DFT results

With r2SCAN meta-GGA, we obtain for a neutral La vacancy defect in AgGa₆La (P4/mmm, no. 123) (simulation box of 32 atoms) an average displacement of first-nearest-neighbor atoms away from the defect site of -0.023 Å and a displacement d_max of the most displaced host atom of 0.042 Å.